Calculated properties

[r²SCAN+SOC] tetragonal AgCdZr2 (P4/mmm): formation enthalpy = -0.1 eV/atom
[PET-OMat-S (machine-learned potential)] In2AlGa3P4Sb2 (Cm): polycrystalline longitudinal sound velocity = 4.590 km s⁻¹, isotropic aggregate VS = 2.582 km s⁻¹, Debye temperature from elastic constants = 289.8 K
[DFT (PBEsol)] cubic InN (F-43m), uniaxial [110] strain of -1%: E_strained − E_unstrained = 0.765 meV per atom, uniaxial stress (+ tensile, − compressive) = -1.459 GPa
[SG4] Ti (P6/mmm): lowest Γ-point phonon frequency excluding acoustic modes (imaginary reported as negative) = 139.9 cm⁻¹
[hybrid DFT (HSE06)] tetragonal CuK4O2RbTe (P4/mmm): computed bandgap energy = 2.5 eV
[PET-OMAD-S (machine-learned potential)] orthorhombic ordered SrMgSi0.5Ge0.5 (Pmc21): shear modulus (VRH average) = 32.31 GPa, Young's modulus E in the Hill approximation = 77.03 GPa, frequency of the highest optical mode at Γ in the computed cell = 263.7 cm⁻¹, E_mix (ref. SrMgSi and SrMgGe, both Pnma) = -0.442 meV per atom, ν (Hill average) = 0.192, polycrystalline longitudinal sound velocity = 4.847 km s⁻¹
[DFT (LDA)] tetragonal CdCs2GeS4 (I-4): computed direct gap Eg,dir = 2.100 eV
[hybrid DFT (HSE06)] MnFeCo2Ni8 (Fmm2) (remark: doubtful: the cell isn't fully relaxed): computed bandgap energy = 0.0 eV
[PET-MAD-S 1.6 (machine-learned potential)] orthorhombic ordered NbAs0.25P0.75 (Pmm2): volume per atom = 16 Å3/atom
[hybrid DFT (HSE06)] wurtzite TeZn (P63mc), +3% equibiaxial strain in (11-20), other strain components zero: average distance from each atom to its closest neighbor = 2.701 Å, shortest Zn–neighbor distance in the first coordination shell = 2.701 Å, d_max from Zn to its first coordination shell = 2.737 Å
[r²SCAN+SOC] monoclinic Cu10InSn (C2/m), biaxially strained by -1.6% in the (010) plane: DOS within ~0.4 eV of EF = 0.267 states/eV per atom
[HISS] cubic Ir4ScSr (F-43m), keeping the SrYIr4 lattice: DOS within ~0.2 eV of EF = 0.649 states/eV per atom
[rMGGAC] tetragonal ordered InAs0.8Sb0.2 (I-4m2): electron effective mass m* = 0.07 m0
[PET-OMat-S+D3(BJ) (machine-learned potential)] Lu2H2ClI3 (P3m1): formation enthalpy = -1.6 eV/atom
[DFT (PBEsol)] tetragonal GaLi2S4Sc (I-4): shear modulus (VRH average) = 13.47 GPa, Young's modulus E in the Hill approximation = 36.46 GPa, elastic stiffness coefficient c11 = 51.51 GPa, elastic stiffness coefficient c12 = 32.52 GPa, elastic stiffness coefficient c13 = 38.18 GPa
[mBJ] orthorhombic HfO6Pb2Sn (Imm2) (remark: doubtful): hole conductivity effective mass (directional harmonic mean) = 1.880 m0
[DFT (r2SCAN)] InGaAl2P4 (Amm2): bulk elastic modulus = 84 GPa
[hybrid DFT (HSE06)] tetragonal CrNi3Zn2 (P4/mmm): formation enthalpy = 0.1 eV/atom
[DFT (r2SCAN)] SrAlPt2Sn (I-4m2): DOS within ~0.2 eV of EF = 0.443 states/eV per atom, Drude plasma energy ħω_p averaged over directions = 5.512 eV, ab-plane unscreened plasma frequency = 6.162 eV, Drude plasma energy ħω_p along the c axis = 3.901 eV, directionally averaged resistivity–mean free path product = 12.38 10⁻¹⁶ Ω m², basal-plane resistivity scaling figure of merit (ρ0λ) = 9.857 10⁻¹⁶ Ω m²
[PBE0] K2CaCdBiSb (I212121): computed direct gap Eg,dir = 1.568 eV
[PET-OMat-S (machine-learned potential)] tetragonal ordered Hf0.5Zr1.5Zn (P4mm): lowest Γ-point phonon frequency excluding acoustic modes (imaginary reported as negative) = 72.33 cm⁻¹
[DFT (PBEsol)] rhombohedral IrO12Sm6 (R-3) (remark: doubtful): formation enthalpy = -2.7 eV/atom
[DFT (PBEsol)] tetragonal Mg2SeTe2Zn (I-4m2): bulk elastic modulus = 44 GPa
[PBEsol+SOC] tetragonal Co8PtRh (P4/m): DOS within ~0.4 eV of EF = 1.253 states/eV per atom, largest atomic spin magnetic moment = 1.723 μB, largest single-atom μ_orb (magnitude) = 0.078 μB